DFT results

formula, symmetry, system, experiment, theory, remark, result
CdMnO2, "P3m1, #156", -, -, MACE-MPA-0 (machine-learned potential), not the ground state, atomic volume 16 Å3/atom
As2FeGaO6, "R3m, #160", -, -, DFT (LDA), not the ground state; doubtful, harmonic average of the effective mass of holes over crystal directions 2.180 m₀
MoReS2TeSe, "Pm, #6", superlattice with a 2 + 2 repeat, -, PBE+D3(BJ), -, formation energy per atom -0.4 eV/atom
Hf2CN, "P4/nmm, #129", superlattice with a 2 + 2 repeat, -, DFT-PBE, -, calculated density 13.12 g cm⁻³; mean NN distance 2.259 Å; length of lattice vector a 3.244 Å; lattice parameter c 9.216 Å; mean interatomic distance between nitrogen and its 6 nearest neighbouring atoms 2.311 Å; mean interatomic distance between carbon and its 6 nearest neighbouring atoms 2.286 Å
MoSe2, -, "sheet, parallel bilayer, Se-on-Se stacking", -, HSE06@PBE, -, E_vac − E_VBM 5.4 eV
Ba2AgAuBi2, P-6m2, 1 + 1 superlattice, -, RPBE, -, DOS near E_F (about ±0.4 eV) 0.084 states/eV per atom; Hill-averaged shear modulus G_H 20.46 GPa; E_VRH 51.14 GPa; maximum zone-centre vibrational frequency of the computational cell 121.3 cm-1; VRH Poisson's ratio 0.250; polycrystalline P-wave velocity 2.805 km/s
PtSSe, -, "sheet, parallel bilayer, Se-on-Se stacking", -, DFT (LDA), doubtful, CBM depth below vacuum 5.3 eV
InS, -, "sheet, two monolayers stacked with a 180° twist, sulfur over hollow sites", -, DFT-HSE06, -, calculated energy gap 2.2 eV
CdMg3Se4, Cm, -, -, DFT-r2SCAN, -, length of lattice vector a 15.60 Å; lattice parameter b 4.248 Å; lattice parameter c 7.347 Å; calculated density 3.874 g cm⁻³; mean NN distance 2.581 Å; conventional unit cell angle β 118.1 degrees
HfZrNbN3, "P3m1, #156", -, -, PET-OMat-S (machine-learned potential), -, atomic volume 12 Å3/atom
BaSrTiRuO6, P4mm, 1 + 1 superlattice, -, DFT (LDA), doubtful: it includes the strain energy of another functional's geometry, formation energy per atom -3.0 eV/atom
HfZr2MoC2N2, Cm, 1 + 1 superlattice, -, SCAN, doubtful: it includes the strain energy of another functional's geometry, formation energy per atom -0.8 eV/atom
HfZrTiSnO8, "C222, #21", superlattice with a 2 + 2 repeat, -, HSEsol, -, calculated energy gap 4.6 eV
WSSe, -, "sheet, parallel-stacked bilayer, S on top of W", -, HSE06@PBE, doubtful, E_vac − E_VBM 4.5 eV
ordered TlAl0.5Ga0.5SeTe, "R3m, #160", superlattice with a 1 + 1 repeat, -, TPSS, -, DOS near E_F (about ±0.4 eV) 0.132 states/eV per atom
WO2, -, sheet, -, rev-vdW-DF2, -, CBM depth below vacuum 5.3 eV
cubic BaTiO3, "Pm-3m, #221", -, "BaTiO3 (phase not stated): electron mass = 10 m_e (smallest effective mass, slightly oxygen-deficient)", DFT-PBEsol, -, CBM effective mass 0.57 m₀
ordered In0.5Al0.5Sb0.5As0.5, "Pm, #6", superlattice with a 1 + 1 repeat, -, PET-OMAD-S+D3(BJ) (machine-learned potential), -, atomic volume 28 Å3/atom
GaTe, -, "sheet, two monolayers stacked with a 180° twist, tellurium over hollow sites", -, HSE06@PBE, -, E_vac − E_VBM 5.1 eV
TaSe2, -, "sheet, 2L, θ = 180°, Se atop Se", -, DFT (LDA), -, electron work function 5.7 eV
α-FeSO4, -, -, "ordered moment = 4.1 μB (orthorhombic, for Fe, 4.2 K)", PBE+U, -, maximum local spin moment 3.713 μB
ordered In0.5Ga0.5S0.5Se0.5, -, "sheet, bilayer, one layer rotated by 180°, S directly above Ga", -, PBE+D3(BJ), -, calculated minimum direct band gap 1.298 eV
HfTaN2, "P-6m2, #187", -, -, DFT-PBEsol, -, DOS near E_F (about ±0.4 eV) 0.338 states/eV per atom
ordered Zr0.5Ti0.5, "P-6m2, #187", superlattice with a 3 + 3 repeat, -, DFT-PBEsol, -, atomic volume 20 Å3/atom